r2SCAN+rVV10 on r2SCAN geometries run on GaP (F-43m), cleavage on the (111) plane, cut between atomic planes 2.36 Å apart, with Ga outermost on one side and P on the other (remark: not checked against measurements) finished: σ_max of the rigid traction–separation curve (estimated at the r²SCAN peak position) = 21.5 GPa